DFT results

| formula | symmetry | method | result |
|---|---|---|---|
| Hf1 Ru1 Ti2 | Immm | r2SCAN | magnitude of CQ(Ti) 16.0 MHz; highest nuclear quadrupole resonance frequency of titanium 3.41 MHz; Vzz at the Ru nucleus 2.29 ×10²¹ V/m²; asymmetry parameter η of the Ru EFG tensor 0.29; magnitude of CQ(Ru) 25.5 MHz; highest nuclear quadrupole resonance frequency of ruthenium 7.51 MHz |
| 1T-Ta2CS2 | P-3m1 | r²SCAN+rVV10 | N(EF) 0.26 per eV per atom |
| F2 Fe1 N2 | C2/m | r²SCAN+rVV10 | K0 24 GPa |
| Ir1 Se2 Zr6 | P-62m | r2SCAN | imaginary dielectric function ε2 (interband only) at 3 eV 13; imaginary dielectric function ε2 (interband only) at 5 eV 8.6 |